tetragonal La2RuRhGe2 (P-4m2) by PBEsol -> bulk modulus 80 GPa
orthorhombic Si6Sn2CGe3 (Fmm2) by HSE12s -> bulk modulus 82 GPa
tetragonal SrZn2CdGa (I4mm) by PBEsol -> bulk modulus 55 GPa
Nb6InBi (Pm-3) by PET-OMAD-S (machine-learned potential) -> bulk modulus 153 GPa
tetragonal Y6AgAu3In2 (I4mm) by PBEsol -> bulk modulus 80 GPa
tetragonal TaVCo2Sb2 (P-4m2) by MACE-MPA-0 (machine-learned potential) -> bulk modulus 163 GPa
monoclinic LaY3O8 (Cm) by PBEsol -> bulk modulus 118 GPa
tetragonal CaNiC (P4_2/mmc) by r²SCAN -> bulk modulus 102 GPa